Simulation summary

Compound	Method	Valence offset (film less substrate) [eV]	Conduction offset (film less substrate) [eV]
tetragonal PdS(100)/orthorhombic Ag₂GeS₃(110) interface	r²SCAN+rVV10 with HSE06 band edges	0.20	-0.54